BaO4I2 (space group Ccce, no. 68) / SOGGA (remark: doubtful) / average ε_∞: 4.423 / direction-averaged n(0): 2.103